Simulation summary

Within r²SCAN+rVV10, an unsupported (101) nanosheet comprising 6 cationic layers of t-HfO2 (P42/nmc) (Miller indices based on a 3.6 × 3.6 × 5.2 Å unit cell, unpassivated, 2 Y_Hf + 1 V_O per 45 Å² cell, Y in the first subsurface cation layer) (remark: not checked against measurements; the doped film is only metastable; the k-mesh can miss a band edge) is found to have an E_vac − E_VBM at the surface closest to the dopants of 6.01 eV, an ionization energy at the surface far from the dopants of 7.16 eV, an electron affinity (EA) at the face closest to the dopants of 1.86 eV, an electron affinity χ on the far side of the film of 3.00 eV and a calculated energy gap (counting any surface states) of 4.15 eV.
Within HSE06 on r²SCAN+rVV10 geometries, a vacuum-separated HfO2 (011) slab containing 6 cation planes and constructed from the non-centrosymmetric orthorhombic structure (space group Pca2_1) (1 O²⁻ relocated to the positive face from the negative face for every 74 Å², 1 by 2 surface cell, polar direction parallel to c) (remark: not checked against measurements; the k-mesh can miss a band edge) is found to have an ionization potential E_vac − E_VBM at the positively polarized surface of 5.89 eV, an IP on the negative side of the polarization of 6.58 eV, an electron affinity (positive polarization face) of 1.87 eV, an electron affinity χ of the negatively poled surface of 2.57 eV and a calculated energy gap (counting any surface states) of 4.01 eV.